According to transition-state theory with Eckart tunneling on ωB97M-V//ωB97X-D3(BJ), the gas-phase protolysis Ti(N(CH3)2)3Cp + HI → Ti(N(CH3)2)3I + CpH (remark: this method missed its lab check on rates; a far lower saddle may exist) has a log10 of the per-collision reaction probability at 100 °C in the high-pressure limit of -18.9, a log10 of the per-collision reaction probability at 200 °C in the high-pressure limit of -15.9, a log10 of the per-collision reaction probability at 300 °C in the high-pressure limit of -13.9 and a log10 of the per-collision reaction probability at 400 °C in the high-pressure limit of -12.6.

At the transition-state theory with Eckart tunneling on ωB97M-V//ωB97X-D3(BJ) level, the gas-phase reaction Al(N(CH3)2)3 + N2H4 → Al(N(CH3)2)2(NH2NH) + HN(CH3)2 (remark: this method missed its lab check on rates; a lower saddle may exist; overstated, as the saddle lies below the reactants) shows a log10 of the per-collision reaction probability at 100 °C in the high-pressure limit of -2.1, a log10 of the per-collision reaction probability at 200 °C in the high-pressure limit of -2.7, a log10 of the per-collision reaction probability at 300 °C in the high-pressure limit of -3.0 and a log10 of the per-collision reaction probability at 400 °C in the high-pressure limit of -3.3.